Crystal & Method & Transition-state Ru–F bond length for the bond being broken [Å] & ν‡ (magnitude of the imaginary frequency, fixed slab) [cm^-1] & Transition-state net Bader charge of the adsorbate [e] & Zero-point energy contribution to the forward activation barrier [eV] \\
\hline
decomposition of adsorbed RuH(PF$_{3}$)$_{2}$ to adsorbed RuH(PF$_{3}$) and adsorbed PF$_{3}$ on the Ru(0001) surface & rev-vdW-DF2 & 2.60 & 201 & -0.32 & -0.01 \\